Computed values

According to rev-vdW-DF2, the elementary step RhCl(CO)2* → Rh(CO)2* + Cl* on B-covered Rh(111) with 23.8 preadsorbed B atoms per nm² (surface cell area 1.01 nm²) (remark: the layer has a lower arrangement that the search missed; the barrier may be too high, as the path starts above the reactants' lowest state; the saddle has no imaginary mode on a rigid slab; the surface itself rearranges; the layer rearranges into a lower form than its reference) has a Rh-Cl distance in the transition state (breaking bond) of 3.00 Å, a net Bader charge on the adsorbate in the transition state of -0.69 e and a zero-point correction to the forward barrier of 0.01 eV.